DFT results

hydroxylated α-Al2O3(1-102) (terminal OH: 4.1 per nm², bridging OH: 4.1 per nm²), ordered monolayer of the aminosilane C10H17NSi (O-H* + R-SiMe2(NMe2) → O-SiMe2R* + HNMe2, R = phenyl), 2.05 × 10¹⁴ molecules/cm², 1 per cell by r²SCAN+rVV10 on rev-vdW-DF2 geometries (remark: this kind of calculation missed its lab check; such changes were mostly too negative) -> vacuum level shift ΔE_vac on coating, excluding band bending 0.04 eV
Si(111), with one H on each top Si atom, ordered monolayer of the alkene C13H27N (Si-H* + R-CH=CH2 → Si-CH2CH2R*, R = 11-aminoundecyl), 3.13 molecules per nm², 2 per cell by optB88-vdW on rev-vdW-DF2 geometries (remark: this kind of calculation missed its lab check; such changes were mostly too negative) -> vacuum level shift ΔE_vac on coating, excluding band bending -1.38 eV
pristine (10-10) face of GaN, ordered monolayer of the thiol C12H10S (R-SH → RS* + H*, R = biphenyl-4-yl, H* on a surface anion), 2.43 × 10¹⁴ molecules/cm², 2 per cell by rev-vdW-DF2 (remark: this kind of calculation missed its lab check; such changes were mostly too negative) -> vacuum level shift ΔE_vac on coating, excluding band bending -0.77 eV
pristine (100) face of TiN, ordered monolayer of the sulfonic acid C4H10O3S (R-SO3H → RSO3* + ½ H2, R = butyl), 3.2 × 10¹⁴ molecules/cm², 2 per cell by optB88-vdW on rev-vdW-DF2 geometries (remark: this kind of calculation missed its lab check; such changes were mostly too negative; noisy by about 0.05 eV) -> work function shift ΔΦ on coating 0.89 eV
rutile SnO2, clean (110) surface, ordered monolayer of the carboxylic acid C12H25NO2 (R-COOH → RCOO* + H*, R = 11-aminoundecyl, H* on a surface anion), 4.66 × 10¹⁴ molecules/cm², 2 per cell by optB88-vdW on rev-vdW-DF2 geometries (remark: this kind of calculation missed its lab check; sensitive to the slab's thickness; such changes were mostly too negative; not every molecule is bonded to the surface; protons moved, so the layer isn't quite the equation's product) -> vacuum level shift ΔE_vac on coating, excluding band bending -3.22 eV
pristine (100) face of ZrN, ordered monolayer of the amine C8H19N (R-NH2 → RNH2*, R = octyl), 3.18 × 10¹⁴ molecules/cm², 1 per cell by optB88-vdW on rev-vdW-DF2 geometries (remark: this kind of calculation missed its lab check; such changes were mostly too negative; noisy by about 0.05 eV; its size may be too small, as electrons can leak through the layer) -> work function shift ΔΦ on coating -1.01 eV
clean aluminum (111) surface, ordered monolayer of the phosphonic acid C10H6F17O3P (R-PO(OH)2 → RPO3* + H2, R = 1H,1H,2H,2H-perfluorodecyl), 3.63 × 10¹⁴ molecules/cm², 1 per cell by r²SCAN+rVV10 on rev-vdW-DF2 geometries (remark: this kind of calculation missed its lab check; such changes were mostly too negative; a thicker slab binds a little more weakly) -> work function shift ΔΦ on coating 0.86 eV
pristine (10-10) face of AlN, ordered monolayer of the alcohol C18H38O (R-OH → RO* + H*, R = octadecyl, H* on a surface anion), 3.24 × 10¹⁴ molecules/cm², 1 per cell by rev-vdW-DF2 (remark: this kind of calculation missed its lab check; such changes were mostly too negative) -> vacuum level shift ΔE_vac on coating, excluding band bending -0.07 eV